Calculated properties

We ran r2SCAN on cubic V7Ge (Pm-3) and found that its n(V 3d) per atom summed over filled states is 4.0, its V 3d-band center vs. EF (occupied states) is -1.49 eV, its n(Ge 4s) per atom summed over filled states is 1.4, its Ge 4s-band center vs. EF (occupied states) is -9.66 eV, its n(Ge 4p) per atom summed over filled states is 3.3 and its Ge 4p-band center vs. EF (occupied states) is -3.69 eV.
We ran r2SCAN on orthorhombic MgGa8Al2 (Cmmm) and found that its nearest-neighbour Ga–Al distance is 2.66 angstrom and its nearest-neighbour Mg–Ga distance is 2.83 angstrom.
We ran r2SCAN + SOC on tetragonal ScNbCo2 (P4/mmm) and found that its MAE per unit volume is -0.21 MJ/m³, its magneto-crystalline anisotropy energy E_MCA is -0.039 meV per magnetic atom and its magnetic polarization J (spin only) is 0.41 T.
When Ca3Hf2NbN6 (C2/m) is calculated with r2SCAN, the Ca 3d projected DOS at the Fermi level (states/eV per Ca atom) is 0.15, the Hf 5d projected DOS at the Fermi level (states/eV per Hf atom) is 0.21, the Nb 4d projected DOS at the Fermi level (states/eV per Nb atom) is 0.65 and the N 2p projected DOS at the Fermi level (states/eV per N atom) is 0.066.
When orthorhombic K2As3 (Fmmm) is calculated with r2SCAN+rVV10, the shear modulus μ is 9.3 GPa, the modulus of elasticity in tension is 23.9 GPa, the Poisson's ratio is 0.28, the density is 3.27 g/cm^3, the inverse volume compressibility is 17.1 GPa and the universal anisotropy factor AU is 0.75.
When tetragonal Sr2Pb2HoCu3O8 (P4/mmm) is calculated with r2SCAN+U, the formation energy is -2.00 eV atom⁻¹.
When La2SiO4Se (Pbcm) is calculated with r2SCAN, the bulk modulus is 104 GPa.
We ran r2SCAN on trigonal AgTi3S6 (P-31c) and found that its hyperbolic spectral bandwidth Δ(ħω) is 0.09 eV and its absorptive part ε2 of the interband dielectric function averaged from 800 to 2500 nm is 6.0.
We ran r2SCAN on tetragonal NbCoIrGa (I-4m2) and found that its n(Ga 4s) per atom summed over filled states is 1.1, its Ga 4s-band center vs. EF (occupied states) is -8.16 eV, its n(Ga 4p) per atom summed over filled states is 2.4 and its Ga 4p-band center vs. EF (occupied states) is -4.27 eV.
We ran r2SCAN on Sc9Sn3C2 (P-3m1) and found that its n(C 2p) per atom summed over filled states is 3.5 and its C 2p-band center vs. EF (occupied states) is -3.03 eV.
We ran r2SCAN on AlB2-type uranium disilicide and found that its interband contribution to ε2 at 3 eV is 15 and its interband contribution to ε2 at 5 eV is 14.
When orthorhombic BaLaCuSi3 (Fmmm) is calculated with r2SCAN, the DOS at the Fermi level is 0.51 per eV per atom.
We ran r2SCAN on orthorhombic ScRuSi2 (Pnma) and found that its colour parameter L* is 75, its a* value is -1, its color parameter b* is 2 and its metric chroma C*ab is 2.
When Zr3Ni3Bi4 (I-43d) is calculated with r2SCAN, the hydrostatic pressure coefficient of the energy gap is 2.6 meV/GPa, the calculated ∂Eg/∂(ln V) is -0.29 eV, the calculated volume deformation potential of the minimum direct band gap is -1.18 eV and the inverse volume compressibility is 113 GPa.
We ran r2SCAN on LaCo2AsN (Cmcm) and found that its DOS at the Fermi level is 0.53 per eV per atom.
We ran r2SCAN on hexagonal Ba2Pd12Si7 (P-6) and found that its colour parameter L* is 78, its a* value is 3, its color parameter b* is 6 and its metric chroma C*ab is 7.
When monoclinic Ni3PtO6 (P21/c) is calculated with r2SCAN+U, the formation energy is -0.86 eV atom⁻¹.
When triclinic C16H12F3NO4 (P-1) is calculated with r2SCAN+rVV10 shifted to the HSE06 gap, the long-wavelength index of refraction is 1.87, the ε_inf is 3.51, the index of refraction n for 589 nm light is 2.04, the double refraction at long wavelengths is 0.680, the Δn(589 nm) is 1.001 and the photon energy hν at the 1 per micron onset of direct absorption is 2.85 eV.
When monoclinic V2Se3 (C2/c) is calculated with r2SCAN, the volume magnetization μ0M is 0.46 T and the spin polarisation at the Fermi level is 100 %.
When trigonal PtAg2 (P-3m1) is calculated with r2SCAN, the second-order elastic constant C11 is 259 GPa, the second-order elastic constant C12 is 116 GPa, the second-order elastic constant C13 is 102 GPa, the second-order elastic constant C33 is 233 GPa, the second-order elastic constant C44 is 31.0 GPa and the second-order elastic constant C14 is -14.7 GPa.
We ran r2SCAN on the 99Ru Mössbauer effect in cubic BaRuGa3 (Pm-3m) and found that its Ru isomer shift relative to Ru metal is -0.26 mm/s and its Ru quadrupole coupling constant is 0.00 mm/s.
We ran r2SCAN+rVV10 on monoclinic Cs2Li2SnBr6 (C2/m) and found that its average Cs Bader charge is 0.86 e, its average Li Bader charge is 0.89 e, its average Sn Bader charge is 1.22 e and its average Br Bader charge is -0.79 e.
When rhombohedral Cs4Rb3KH8 (R-3m) is calculated with r2SCAN+rVV10, the nearest-neighbour K–H distance is 2.92 angstrom, the nearest-neighbour Rb–H distance is 2.97 angstrom and the nearest-neighbour Cs–H distance is 3.11 angstrom.
We ran r2SCAN+rVV10 on trigonal Ba6IrP (P-31m) and found that its site-resolved magnetic moment (Ir) is 0.04 μB.